Calculated properties

Ba$_{3}$ZnP$_{2}$O (space group P4/mmm), at 1.5 GPa by HLE17 (remark: doubtful) => electron effective mass 0.74 electron masses
TiSnPtS$_{6}$ (space group R3), -1% biaxial strain in the (0001) plane by rev-vdW-DF2 => electron effective mass 1.16 electron masses
zinc-blende gallium mononitride (space group F-43m), +1.6% uniaxial strain along [110], other dimensions held by GLLB-SC => electron effective mass 0.17 electron masses; vs experiment: unstrained GaN (zincblende, F-43m): electron mass 0.15 m_e
diphosphorus trisulfide (space group Pnma) by rev-vdW-DF2 => electron effective mass 0.34 electron masses
LaBiAl2O6 (space group P4/mmm) by r2SCAN+rVV10 => electron effective mass 0.43 electron masses
C$_{2}$Br$_{3}$N (space group P2$_{1}$/c), at 1.5 GPa by r2SCAN+D3(BJ) => electron effective mass 2.07 electron masses
Zn2HgS2Te (space group I-4m2) by GGA-PBEsol => electron effective mass 0.06 electron masses
Li3CuF6 (space group R3) by GGA-PBEsol (remark: doubtful) => electron effective mass 5.33 electron masses
C2As4O4Se3 (space group C2/c) by r2SCAN+D4 => electron effective mass 1.42 electron masses
Hg$_{2}$TlAlCl$_{4}$ (space group Cm) by HSE (remark: doubtful: the k-points may have missed a band edge, or a crossing of bands) => electron effective mass 0.62 electron masses
lead tetragermanate (space group C2) by GGA-PBEsol => electron effective mass 1.30 electron masses
Mg$_{2}$Y$_{2}$O$_{5}$ (space group P6$_{3}$/mmc), on the lattice of Mg2Sc2O5 by HSE => electron effective mass 0.56 electron masses
Cd$_{2}$ZnC$_{10}$N$_{4}$O$_{8}$H$_{14}$Cl$_{4}$ (space group P-1) by BEEF-vdW (remark: doubtful) => electron effective mass 7.80 electron masses
Cd$_{5}$ZnS$_{3}$Se$_{3}$ (space group P3m1), -1.5% biaxial strain in the (10-10) plane by GGA-PBEsol => electron effective mass 0.09 electron masses
Ga2Se2Te (space group I41md), -1.5% biaxial strain in the (001) plane by r2SCAN+D3(BJ) (remark: doubtful) => electron effective mass 0.41 electron masses
Ca2Ta2O7 (space group Fd-3m), +1.6% uniaxial strain along [111], other dimensions held by r²SCAN => electron effective mass 0.72 electron masses
CdBH$_{5}$ (space group C2/c) by GLLB-SC => electron effective mass 0.65 electron masses
C6H4BrNO3 (space group P21/c) by HSE06+D3 => electron effective mass 2.71 electron masses
Ge$_{2}$H$_{12}$B$_{2}$N$_{2}$ (space group P2$_{1}$/c), at 3 GPa by LAK => electron effective mass 0.58 electron masses
WAlO4 (space group C2/m), +3% biaxial strain in the (100) plane by r2SCAN-L (remark: doubtful) => electron effective mass 2.43 electron masses
V$_{2}$Se$_{5}$ (space group Pmmn) by MVS => electron effective mass 1.08 electron masses
C$_{7}$H$_{6}$N$_{4}$Se (space group P-1) by r2SCAN+D3(BJ) (remark: doubtful) => electron effective mass 4.28 electron masses
Mo$_{3}$SSe$_{5}$ (space group Cm), +0.75% biaxial strain in the (001) plane by rev-vdW-DF2 (remark: doubtful) => electron effective mass 0.62 electron masses
Cd$_{3}$Zn$_{3}$Se$_{5}$Te (space group P3m1), -0.8% biaxial strain in the (0001) plane by MS-PBEl => electron effective mass 0.09 electron masses